First-principles data

- α-cristobalite SiO2(101) surface with 4.9 single silanol groups per nm², W atom (in Cl2H2O2W; bonded to 2 O and 2 Cl, and to 2 O of the surface) of the adsorbed product of the step O-WCl3(OH)* + H2O → O-WCl2(OH)2* + HCl (earlier: WCl5 binds at O-H and loses Cl as HCl, then H2O replaces the grafted group's Cl with OH, releasing HCl), coverage 0.61 per nm²: r2SCAN on r2SCAN+rVV10 geometries (remark: the product may have lower forms) atoms-in-molecules (AIM) charge on W in the ground state 2.63 e, Bader charge on core-ionised W, counting the hole's positive charge 2.48 e, W local magnetic moment (spin part, ground state) 0.82 Bohr magnetons, W atomic spin moment (core-hole state) 0.69 Bohr magnetons, extra electrons in the adsorbate's Bader volumes with the core hole relative to the ground state (overestimate of charge transfer) 0.36
- rutile TiO2 [P42/mnm], Mn on Ti's site, charge 0, spin 3/2, about D2h symmetry, nucleus: O with 1 Mn at 1.90 Å and 2 Ti at 1.93 to 2.00 Å, 1.9 Å from the atom with the most spin, mean of 4 alike: PBEsol on HSE06 geometries a_iso(¹⁷O) 0.33 MHz, uniaxial hyperfine constant b of the oxygen-17 nucleus (A∥ = a + 2b) 2.86 MHz, ¹⁷O quadrupole coupling constant -3.40 MHz, net unpaired spin inside the atomic Voronoi polyhedron 0.043 electrons
- amorphous In-Zn mixed oxide with a molar In-to-Zn ratio of 1:2, O atom (bonded to 3 In and 1 Zn; 3.49 Å from the defect) at an O vacancy holding one H (charge +1; as H on metal; the missing O was bonded to 2 In and 2 Zn; nearest metals Zn at 2.0 Å, In at 2.1 Å, Zn at 2.1 Å, In at 2.5 Å and Zn at 2.9 Å): HSE06 on r2SCAN geometries (remark: such values missed their lab check; a learned potential made the glass; the sign means little, as η is near 1) ¹⁷O quadrupolar coupling constant C_Q -2.68 MHz
- reaction Ru(EtCp)2* + H* → Ru(EtCp)* + EtCpH* on Ru(10-11), EtCpH: 1-ethylcyclopentadiene: r2SCAN+rVV10//rev-vdW-DF2 (remark: this method puts whole depositions too far uphill) reaction energy at infinite separation of the adsorbed species -2.51 eV
- c-indium oxide, Ni interstitial defect (Ni_i), charge +4, no free-carrier scattering, 1e20 defects/cm³: PBEsol (partly with r2SCAN force constants) + T-matrix and Boltzmann transport (remark: the same calculation in r2SCAN missed its lab check on dopants that give free carriers; the defect's scattering is probably a little low) phononic thermal conductivity kph at 200 K 10.1 W/(m·K), phononic thermal conductivity kph at 400 K 5.96 W/(m·K), phononic thermal conductivity kph at 600 K 4.47 W/(m·K)
- the aqueous cleavage of the Ga-O bond of [Ga(OH)3-OSi(OH)3]⁻ (a cluster model of a silicate of Ga) by HF2⁻, 3 further explicit waters, etchant at 1 mol/L, a path on which the metal first binds the new group: PBE0-D3(BJ)/SMD//B3LYP-D4 (remark: this method missed its lab check; the change with temperature is unreliable; continuum solvation is poor at so high a charge; the metal has fewer neighbors than in many solids, so may react far more easily than its film; the metal may hold too few waters; ωB97M-V's barriers on metals are below measured ones; forms with a further bridge, which can be much lower, were left out) log10 k (Eyring, per bond, k in s⁻¹, 80 °C, 1 M etchant) 6.5
- O adsorbed on clean GaAs(110), coverage 17.7 nm⁻², 1.35 nm² cell: r2SCAN+rVV10 (remark: a rebuilt layer, which a real surface needn't reach) mean Bader charge (added O bonded to 1 As and 1 Ga, with at least one of those over 0.6 Å above it) -1.26 e, mean O-As bond length (added O bonded to 1 As and 1 Ga, with at least one of those over 0.6 Å above it) 1.739 Å, mean O-Ga bond length (added O bonded to 1 As and 1 Ga, with at least one of those over 0.6 Å above it) 1.855 Å
- cubic yttrium oxide, Si-O pair (Si_Y–O_i), in its lowest form at each charge: DD-r2SCAN (remark: not checked against measurements) relaxation volume for q = -1, EF at the VBM 3.3 Å3, relaxation volume for q = -1, EF at the CBM -1.3 Å3, lowest (most negative or least positive) strain derivative of the formation energy among defect orientations, (001) biaxial tension, charge state -1, Fermi level at the valence band maximum -61 meV/%, maximum dE_f/dε over defect orientations for biaxial tensile strain in the (001) plane, q = -1, EF at the VBM -10 meV/%, strain sensitivity of the defect formation energy under [110] uniaxial tensile stress, signed minimum over orientations (q = -1, Fermi level at VBM) -98 meV/%, maximum strain derivative of the defect formation energy over orientations, uniaxial tension along [110], charge state -1, Fermi level at the VBM 84 meV/%
- regular Si atom (as a self-trapping site) near the interface of SiO2 on the polar faces of 4H-SiC (model 3), 2.6 Å into the amorphous SiO2 from interface 1, the Si face, (0001), of 4H-SiC against SiO2, at a site bonded to 4 O: HSE06 (remark: one site in one model; one charge is only metastable; this method missed its lab check) Et − Ev (0/-1), 4H-SiC 4.85 eV, 0/-1 transition level below the CBM of 4H-SiC -1.72 eV, (0/-1) charge transition level above the VBM of amorphous SiO2 7.45 eV, separation between the amorphous SiO2 conduction-band edge and the 0/-1 trap level, EC − Et 0.02 eV
- gaseous MoF2(OH), name: difluoro(hydroxo)molybdenum: binary-encounter-Bethe (BEB) theory on Hartree-Fock orbitals with an ωB97M-V threshold (remark: not checked against measurements) Maxwell-averaged electron ionisation rate coefficient ⟨σv⟩ at Te = 2 eV 1.4e-16 m³/s, Maxwell-averaged electron ionisation rate coefficient ⟨σv⟩ at Te = 3 eV 1.1e-15 m³/s, Maxwell-averaged electron ionisation rate coefficient ⟨σv⟩ at Te = 5 eV 7.3e-15 m³/s
- Si0.75Ge0.25(001)/SiO2 heterostructure with the Si0.75Ge0.25 epitaxially strained to Si, Si atom (bonded to 1 H at 1.47 Å, 2 O at 1.62 to 1.76 Å and 1 Si at 2.31 Å; bonded to the added H; 0.2 Å into the Si0.75Ge0.25 from the interface) at interstitial H (charge +1; 0.4 Å into the amorphous SiO2 from the interface) in a stack: HSE06 ΔSCF (remark: atoms' shifts narrowly missed their lab check; one small model of the interface; the alloy is an ordered stand-in; includes a wider rearrangement of the stack; the frozen core made Si's shifts 12% too large in test molecules) Si 2p CLS vs. the mean BE in the defect-free Si0.75Ge0.25 interior 2.81 eV
- W(110), with half a layer of O in threefold hollows (2×1), after adsorbing 14.2 Cl per nm², removal of one surface atom as WOCl4(g), 1.13 nm² cell: r2SCAN+rVV10 (remark: not checked against measurements; a rebuilt layer, which a real surface needn't reach; an upper bound) ΔE_removal at the most favorable site found, with any ligands drawn from the surface 2.17 eV